formula; space group; theory; average plasma frequency [eV]
TiNiGe; No. 62; r2SCAN, from the Fermi surface; 0.96
Lu₃S₄; No. 65; r2SCAN, from the Fermi surface; 4.01